Simulation summary

crystal & space group & system & theory & remark & isotropic hf interaction constant a of ⁶⁹Ga [MHz] & ⁶⁹Ga anisotropic hyperfine parameter b (A∥ = a + 2b) [MHz] \\
\hline
GaAs & - & V$_\text{As}$ defect, charge +2, spin 1/2, about C3v symmetry, nucleus: Ga with 3 As at 2.40 Å, 4.5 Å from the atom with the most spin & DD-PBE0 on HSE06 geometries & this charge is never the stable one; the isotropic part lacks core polarization & 17.4 & 15.4 \\
InGaZnO$_4$ & P2/m & V$_\text{O}$–V$_\text{In}$, Ga and Zn ordered in rows, charge 0, spin 1/2, on the In site with 6 O at a mean 2.19 Å and the O site with 3 In and 1 Zn at a mean 2.12 Å, about Cs symmetry, nucleus: Ga with 5 O at 1.86 to 2.22 Å, 4.61 Å from the atom with the most spin, mean of 2 alike & hybrid DFT (HSE06) & the isotropic part lacks core polarization & -2.75 & 0.26 \\
β-Ga$_2$O$_3$ & C2/m & O$_\text{i}$–Al$_\text{Ga}$, charge -1, spin 1/2, on the Ga site with 6 O at a mean 2.00 Å, about C1 symmetry, nucleus: Ga with 5 O at 1.86 to 1.99 Å, 1.99 Å from the atom with the most spin & hybrid DFT (HSE06) & this charge is never the stable one; the isotropic part lacks core polarization & -81.5 & -1.37 \\
GaN & - & Ge$_\text{N}$ defect, charge 0, spin 1/2, about C1 symmetry, nucleus: Ga with 4 N at 1.92 to 1.95 Å, 5.01 Å from the atom with the most spin & DD-PBE0 on HSE06 geometries & the isotropic part lacks core polarization & 20.7 & 3.33 \\